Calculated properties

Ag₄O₃ in I4₁/amd, #141 (in the unit cell of Cu₄O₃) was studied in DFT (r2SCAN), where its nearest-neighbor distance averaged over all atoms equals 1.888 angstrom and its mean first-shell distance at the Ag site equals 1.903 angstrom.
Within MS-B86bl, HfZr2WN4 in Pmm2 (remark: doubtful: it includes the strain energy of another functional's geometry) is found to have a ΔEf of -1.15 eV per atom.
Within r2SCAN+D3(BJ), ZnBeAt₄ in C2, #5 is found to have a volumetric mass density of 6.438 g/cm^3, a nearest-neighbor distance averaged over all atoms of 2.568 angstrom, a mean nearest-neighbour (NN) distance of beryllium for a coordination number of 4 of 2.541 angstrom and a mean nearest-neighbour (NN) distance of zinc for a coordination number of 4 of 2.705 angstrom.
Y3PBi2 in P-3m1 was studied in DFT (r2SCAN), where its density of states within about 0.2 eV of the Fermi energy equals 0.164 states/eV per atom.
ZnTi₆Si in P6̄m2, #187 was studied in r2SCAN+SOC, where its average volume per atom equals 15.7 Å³ per atom.
In₃B₂P₂As₃ in R3m, #160 was studied in DFT (r2SCAN), where its calculated VBM–CBM gap equals 0.00 eV.
Within HISS, NiRhMg₄ in I422, #97 is found to have an average volume per atom of 17.6 Å³ per atom.
Within PET-OMat-S+D3(BJ) (machine-learned potential), Zn₄Be₄S₇Se in P3m1, #156 is found to have a softest optical mode frequency at q = 0 (negative if unstable) of 39.58 1/cm.